First-principles data

According to optB88-vdW//rev-vdW-DF2, the reaction CH3CH2CH2* → CH3CH2CH* + H* on Al-terminated Al3Ti(110) (remark: not checked against measurements) has a reaction energy (each species adsorbed separately) of 0.23 eV.